Simulation summary

TiSnSe4 (space group P2/m), bismuth incorporated on the selenium sublattice (next to 1 Sn and 2 Ti), 1 in every 16 substituted by r2SCAN+D3(BJ) => substitution energy E_sub 0.64 eV
Ga3Al3N5P (space group P3m1), lead incorporated on the aluminum sublattice (site 2 of 3), 1 in every 9 substituted by optB88-vdW => substitution energy E_sub 5.22 eV
GaIn3N4 (space group P-43m), Cd substituting for Ga, 1 in 4 by PBEsol+D3 (remark: doubtful: it includes the strain energy of another functional's geometry) => substitution energy E_sub 2.84 eV
ordered Cd0.75Hg0.25S (space group Amm2), silver incorporated on the mercury sublattice, 1 in every 4 substituted by GGA-PBEsol => substitution energy E_sub 0.96 eV